Computed values

ordered In₀.₂₅Al₀.₇₅As (space group P4̄3m, cubic), Au(Al) defect, an ordered alloy; r²SCAN (remark: this charge state isn't settled); QTAIM charge of the Au atom with the defect in the +2 charge state: -0.18 e; QTAIM charge of the Au atom with the defect in the 0 charge state: -0.20 e
alpha-Ga₂O₃ (space group R3̄c, rhombohedral), Auᵢ defect; r²SCAN (remark: the guest may have taken a host atom's site; this charge state isn't settled); QTAIM charge of the Au atom with the defect in the +3 charge state: 1.24 e